Calculated properties

Crystal	System	Method	Remark	Result
gaseous AlH(PH3)	name: hydrido(phosphine)aluminium	binary-encounter-Bethe (BEB) theory on Hartree-Fock orbitals with an ωB97M-V threshold	this method missed its lab check	peak electron-impact TICS 9.77 Å²
gaseous PtF2	name: platinum difluoride	binary-encounter-Bethe (BEB) theory on G0W0 levels//ωB97X-D3(BJ)	not checked against measurements	peak electron-impact TICS 7.94 Å²; peak position of the electron-impact ionization cross section 98 eV
gaseous Sc(OH)(OiPr)2	name: hydroxodiisopropoxoscandium	binary-encounter-Bethe (BEB) theory on G0W0 levels//ωB97X-D3(BJ)	not checked against measurements	peak electron-impact TICS 27.4 Å²; peak position of the electron-impact ionization cross section 78 eV
gaseous B(CF3)2	name: bis(trifluoromethyl)boron	binary-encounter-Bethe (BEB) theory on Hartree-Fock orbitals with an ωB97M-V threshold	this method missed its lab check	peak electron-impact TICS 9.61 Å²